compound & method & Eckart tunneling factor at the highest transition state (100 °C) & Eckart tunneling factor at the highest transition state (200 °C) & Eckart tunneling factor at the highest transition state (300 °C) & Eckart tunneling factor at the highest transition state (400 °C) \\
\hline
gas-phase ligand-exchange reaction Al(CH3)2Cl + SiF4 → Al(CH3)ClF + SiF3CH3 & ωB97M-V//ωB97X-D3(BJ) & 1 & 1 & 1 & 1 \\
the gas-phase protolysis NbF3I2 + HI → NbF2I3 + HF & ωB97M-V//ωB97X-D3(BJ) & 1.6 & 1.3 & 1.2 & 1.2 \\
gas-phase ligand-exchange reaction MoHCl4 + SiH4 → MoH2Cl3 + SiH3Cl & ωB97M-V//ωB97X-D3(BJ) (ωB97X-V for some structures) & 1 & 1 & 1 & 1 \\
the gas-phase oxidative addition RuH2(PF3)3 + CH3CH2I → RuH2(C2H5)I(PF3)3 & ωB97M-V//ωB97X-D3(BJ) & 1.1 & 1.1 & 1 & 1 \\